DFT results

Q: What does r2SCAN+U and HSE06 give for perovskite SmVO3?
A: The band center of the strongest IR absorption is 422 cm-1, the integrated molar absorption coefficient of the strongest IR band is 568 km/mol, the ΣI_IR is 5114 km/mol and the largest ωLO among the polar modes is 716 cm-1.

Q: What does r2SCAN+rVV10 give for Na2Pt(OH)6 (space group P-3) (at 300 K)?
A: The frequency at which the normalised accumulated lattice thermal conductivity for 100 nm crystallites reaches 50% is 60 cm-1 and the frequency at which the normalised accumulated lattice thermal conductivity for 100 nm crystallites reaches 90% is 183 cm-1.

Task: estimate the r2SCAN meta-GGA result for tetragonal Cu4SiP8 (space group I41/a, #88).
Answer: mean αL (100 K) 7.5 10⁻⁶/K, mean αL (200 K) 10.7 10⁻⁶/K, mean αL (300 K) 12.0 10⁻⁶/K, mean αL (400 K) 12.6 10⁻⁶/K, mean αL (500 K) 12.9 10⁻⁶/K and mean αL (700 K) 13.1 10⁻⁶/K

Q: What does r2SCAN meta-GGA give for monoclinic LaIn3S6 (space group P21/m, #11) (at a temperature of 300 K)?
A: The frequency at which the normalised accumulated lattice thermal conductivity for 100 nm crystallites reaches 50% is 44 cm-1 and the frequency at which the normalised accumulated lattice thermal conductivity for 100 nm crystallites reaches 90% is 140 cm-1.

Q: What does HSE06 with spin–orbit coupling give for n-type carriers in orthorhombic Ba3P4 (space group Fdd2, #43)?
A: The Seebeck coefficient (1e+18 cm⁻³ doping, 900 K) is -644 μV K⁻¹, the Seebeck coefficient (1e+19 cm⁻³ doping, 900 K) is -471 μV K⁻¹, the Seebeck coefficient (1e+20 cm⁻³ doping, 900 K) is -277 μV K⁻¹ and the Seebeck coefficient (1e+21 cm⁻³ doping, 900 K) is -106 μV K⁻¹.

Q: What does r2SCAN+U give for monoclinic Rb4K2Fe2O5 (space group C2/m, #12)?
A: The constant-volume specific heat capacity at 298 K is 0.477 J/g·K.

Task: estimate the r2SCAN meta-GGA result for cubic La4Pd12Cu (space group Im-3m, #229).
Answer: temperature coefficient of resistance (TCR) at room temperature 0.34 % per K, electrical resistivity at 77 K 2.2 μΩ·cm, resistivity of a 8 nm nanowire along the most favorable of the three axes at room temperature 33 μΩ·cm, 300 K current-weighted mean free path of conduction electrons 27 nm, Drude relaxation time at room temperature 34 fs and electronic thermal conductivity κe at room temperature estimated using the Wiedemann-Franz law 70 W m-1 K-1

Task: estimate the r2SCAN meta-GGA result for NdCrOSe2 (space group C2/m).
Answer: E_f -2.1 eV/atom

Task: estimate the r2SCAN meta-GGA result for W2Ga5 (space group P4/mbm).
Answer: Δa/a0 in percent at a ΔV/V0 of 1% 0.37 and per cent change in c-axis length for a unit-cell volume change of 1 per cent 0.25

Q: What does r2SCAN meta-GGA give for orthorhombic zirconium sulfate (Zr(SO4)2) (space group Pnma, #62)?
A: The √⟨u²⟩ per Cartesian component for Zr at 298 K is 0.070 angstrom, the √⟨u²⟩ per Cartesian component for S at 298 K is 0.073 angstrom and the √⟨u²⟩ per Cartesian component for O at 298 K is 0.115 angstrom.

Task: estimate the r2SCAN meta-GGA result for Cu2In2SiS6 (space group Cc) (at 300 K).
Answer: cubic force at classical thermal amplitudes (% of harmonic) 19, percentage of the inverse lifetime of heat-carrying phonons due to four-phonon collisions 14 and percentage of lattice thermal conductivity from wave-like tunnelling 17

Task: estimate the r2SCAN+rVV10 result for trigonal Sr3Te2Se (space group P-3m1, #164) (at a temperature of 600 K).
Answer: κL along a in a single 100 nm grain 2.4 W m-1 K-1, κL ∥ b (within one 100 nm grain) 2.4 W m-1 K-1 and lattice thermal conductivity κL of an individual 100 nm crystallite along the c axis 2.6 W m-1 K-1